## ordered SnS$_{0.5}$Se$_{0.5}$ (R$\bar{3}$m, rhombohedral), R$\bar{3}$m atomic arrangement with 38% mixed pairs
PBEsol results
energy relative to the R$\bar{3}$m ordering with 12% unlike pairs: 0.045 meV/atom